DFT (PBE) gives Mg<sub>5</sub>Au (R32, rhombohedral) a ΔH<sub>f</sub> of -0.2 eV/atom.

DFT-LDA predicts that SiO<sub>2</sub> (silicon(IV) oxide) (P6<sub>2</sub>22, hexagonal) has a ΔH<sub>f</sub> of -3.2 eV/atom. In the lab, SiO2 (alpha, P3121) shows a formation enthalpy of -910.94 kJ/mol, or -3.1471 eV/atom (298 K).

SevenNet-0 (machine-learned potential) gives MnPTe3 (C2/m) (remark: doubtful: it includes the strain energy of another functional's geometry) a ΔH<sub>f</sub> of 0.0 eV/atom.

DFT (PBEsol) gives InTaO<sub>4</sub> (indium orthotantalate) (Cmmm, orthorhombic) a ΔH<sub>f</sub> of -2.4 eV/atom.

WC predicts that HfWO<sub>4</sub> (Pc, monoclinic) (remark: doubtful: it includes the strain energy of another functional's geometry) has a ΔH<sub>f</sub> of -2.6 eV/atom.

DFT (PBEsol) predicts that WPt<sub>2</sub>Si<sub>3</sub> (Pmc2<sub>1</sub>, orthorhombic) has a ΔH<sub>f</sub> of -0.6 eV/atom.

PBE+D3 gives Zn<sub>3</sub>Cd<sub>4</sub>SeTe<sub>6</sub> (Cm, monoclinic) a ΔH<sub>f</sub> of -0.4 eV/atom.

SCAN gives BaZrIr6Si4 (P6/mmm) (remark: doubtful: it includes the strain energy of another functional's geometry) a ΔH<sub>f</sub> of -0.7 eV/atom.

MACE-MPA-0 (machine-learned potential) predicts that Ge3ZrPtS7 (I4mm) has a ΔH<sub>f</sub> of -0.3 eV/atom.

DFT (PBEsol) predicts that Y<sub>4</sub>P<sub>2</sub>O<sub>3</sub> (P-6m2, hexagonal) has a ΔH<sub>f</sub> of -2.5 eV/atom.

PET-MAD-S 1.6 (machine-learned potential) predicts that Ga<sub>3</sub>AsSb<sub>2</sub> (Cc, monoclinic) (P1 order) has a ΔH<sub>f</sub> of -0.3 eV/atom.

DFT (PBE) gives CrGa<sub>4</sub> (Im-3m, cubic) a ΔH<sub>f</sub> of -0.2 eV/atom.

DFT (PBEsol) gives LiAsSe<sub>2</sub> (P4/mmm, tetragonal) a ΔH<sub>f</sub> of -0.5 eV/atom.

DFT (r2SCAN) predicts that TiSnS<sub>4</sub> (C2/m, monoclinic) (remark: doubtful: it includes the strain energy of another functional's geometry) has a ΔH<sub>f</sub> of -0.9 eV/atom.

DFT (PBEsol) gives monoclinic barium bismuth oxide (C2/m, monoclinic) a ΔH<sub>f</sub> of -1.9 eV/atom.

SCAN predicts that MgSc<sub>2</sub>C<sub>2</sub> (P-6m2, hexagonal) (remark: doubtful: it includes the strain energy of another functional's geometry) has a ΔH<sub>f</sub> of 0.0 eV/atom.